DFT results

r2SCAN predicts that orthorhombic Sn<sub>2</sub>P (Cmcm) (remark: metallic, and in good metals electrons carry most of the heat) has a B/G of 1.76, a longitudinal elastic wave velocity (v<sub>l</sub>) of 4.05 km s⁻¹, a shear-wave speed c<sub>s</sub> of 2.30 km s⁻¹, a Debye velocity of 2.56 km s⁻¹, a Debye temperature of 263 K and a κ<sub>L</sub>,min of 0.58 W/(m K).
r2SCAN predicts that Mg2ZnSe2S (Cmc21) has a B/G of 2.69, a longitudinal elastic wave velocity (v<sub>l</sub>) of 4.94 km s⁻¹, a shear-wave speed c<sub>s</sub> of 2.46 km s⁻¹, a Debye velocity of 2.76 km s⁻¹, a Debye temperature of 286 K and a κ<sub>L</sub>,min of 0.66 W/(m K).
r2SCAN predicts that Bi14Mo5O36 (C2) has a B/G of 2.20, a longitudinal elastic wave velocity (v<sub>l</sub>) of 3.85 km s⁻¹, a shear-wave speed c<sub>s</sub> of 2.05 km s⁻¹, a Debye velocity of 2.29 km s⁻¹, a Debye temperature of 276 K and a κ<sub>L</sub>,min of 0.72 W/(m K).
r2SCAN predicts that tetragonal TiVMnFe (P4mm) (remark: metallic, and in good metals electrons carry most of the heat) has a B/G of 1.19, a longitudinal elastic wave velocity (v<sub>l</sub>) of 5.37 km s⁻¹, a shear-wave speed c<sub>s</sub> of 3.38 km s⁻¹, a Debye velocity of 3.72 km s⁻¹, a Debye temperature of 467 K and a κ<sub>L</sub>,min of 1.2 W/(m K).
r2SCAN+rVV10 predicts that Ba3Mg2P4 (C2/m) (remark: metallic, and in good metals electrons carry most of the heat) has a B/G of 1.54, a longitudinal elastic wave velocity (v<sub>l</sub>) of 4.79 km s⁻¹, a shear-wave speed c<sub>s</sub> of 2.83 km s⁻¹, a Debye velocity of 3.13 km s⁻¹, a Debye temperature of 310 K and a κ<sub>L</sub>,min of 0.64 W/(m K).
r2SCAN+rVV10 gives monoclinic Ba<sub>5</sub>LaSe<sub>6</sub> (C2/m) (remark: metallic, and in good metals electrons carry most of the heat) a B/G of 1.76, a longitudinal elastic wave velocity (v<sub>l</sub>) of 3.90 km s⁻¹, a shear-wave speed c<sub>s</sub> of 2.22 km s⁻¹, a Debye velocity of 2.47 km s⁻¹, a Debye temperature of 226 K and a κ<sub>L</sub>,min of 0.44 W/(m K).
r2SCAN gives monoclinic Sc<sub>4</sub>AsPTe<sub>2</sub> (P2/m) (remark: metallic, and in good metals electrons carry most of the heat) a B/G of 1.49, a longitudinal elastic wave velocity (v<sub>l</sub>) of 5.53 km s⁻¹, a shear-wave speed c<sub>s</sub> of 3.29 km s⁻¹, a Debye velocity of 3.64 km s⁻¹, a Debye temperature of 384 K and a κ<sub>L</sub>,min of 0.85 W/(m K).
r2SCAN predicts that rhombohedral Ni<sub>3</sub>AuSb<sub>8</sub> (R-3) (remark: metallic, and in good metals electrons carry most of the heat) has a B/G of 1.83, a longitudinal elastic wave velocity (v<sub>l</sub>) of 4.32 km s⁻¹, a shear-wave speed c<sub>s</sub> of 2.43 km s⁻¹, a Debye velocity of 2.70 km s⁻¹, a Debye temperature of 289 K and a κ<sub>L</sub>,min of 0.66 W/(m K).
r2SCAN predicts that NaBi3V2O10 (P1) has a B/G of 1.69, a longitudinal elastic wave velocity (v<sub>l</sub>) of 3.51 km s⁻¹, a shear-wave speed c<sub>s</sub> of 2.02 km s⁻¹, a Debye velocity of 2.25 km s⁻¹, a Debye temperature of 271 K and a κ<sub>L</sub>,min of 0.69 W/(m K).
r2SCAN predicts that trigonal IrCu<sub>3</sub>Al<sub>6</sub> (P3m1) (remark: metallic, and in good metals electrons carry most of the heat) has a B/G of 1.53, a longitudinal elastic wave velocity (v<sub>l</sub>) of 6.33 km s⁻¹, a shear-wave speed c<sub>s</sub> of 3.74 km s⁻¹, a Debye velocity of 4.14 km s⁻¹, a Debye temperature of 501 K and a κ<sub>L</sub>,min of 1.3 W/(m K).
r2SCAN gives orthorhombic SrRh<sub>3</sub>Si<sub>2</sub> (Imma) (remark: metallic, and in good metals electrons carry most of the heat) a B/G of 1.83, a longitudinal elastic wave velocity (v<sub>l</sub>) of 5.98 km s⁻¹, a shear-wave speed c<sub>s</sub> of 3.36 km s⁻¹, a Debye velocity of 3.74 km s⁻¹, a Debye temperature of 438 K and a κ<sub>L</sub>,min of 1.1 W/(m K).
r2SCAN gives tetragonal GdRuSi (P4/nmm) (remark: metallic, and in good metals electrons carry most of the heat) a B/G of 1.66, a longitudinal elastic wave velocity (v<sub>l</sub>) of 4.72 km s⁻¹, a shear-wave speed c<sub>s</sub> of 2.72 km s⁻¹, a Debye velocity of 3.02 km s⁻¹, a Debye temperature of 334 K and a κ<sub>L</sub>,min of 0.78 W/(m K).